Within vdW-DF-cx, a Mg(Ga)⁰ center in MgRuNiGa (F-43m) (32-atom cell) is found to have a D(E) averaged from about 0.4 eV below to about 0.4 eV above E_F of 0.514 states/eV per atom.
Within DFT-PBEsol, a neutral H interstitial in Sr3CuSn3 (P-1) (28-atom cell) is found to have a D(E) averaged from about 0.4 eV below to about 0.4 eV above E_F of 0.397 states/eV per atom.
Within r²SCAN+SOC, PtAu7 (Fm-3m) is found to have a D(E) averaged from about 0.4 eV below to about 0.4 eV above E_F of 0.285 states/eV per atom.
Within r²SCAN+SOC, a Zn(Al) center in Zr3In2Al (P4/mmm) (1 in 4) is found to have a D(E) averaged from about 0.4 eV below to about 0.4 eV above E_F of 0.630 states/eV per atom.
Co2AgCu4 (R3m) was studied in DFT (LDA), where its D(E) averaged from about 0.4 eV below to about 0.4 eV above E_F equals 0.774 states/eV per atom, its spin polarization ratio near the Fermi energy equals -54.26 % and its largest on-site spin moment equals 1.469 Bohr magnetons.
A Zr(Hf)⁰ center (next to 4 C and 2 N) in Hf5ZrC3N3 (Amm2) (24-atom cell) was studied in DFT-r2SCAN, where its D(E) averaged from about 0.4 eV below to about 0.4 eV above E_F equals 0.211 states/eV per atom.
An Au(Rh) center (site 2 of 2) in HfNbRh6 (P-6m2) (1 in 18) was studied in DFT-HSE06, where its D(E) averaged from about 0.4 eV below to about 0.4 eV above E_F equals 0.599 states/eV per atom.
A V(As)⁰ center in NaZr2AsTe2 (R-3m) (24-atom cell) was studied in DFT-r2SCAN, where its D(E) averaged from about 0.4 eV below to about 0.4 eV above E_F equals 0.386 states/eV per atom.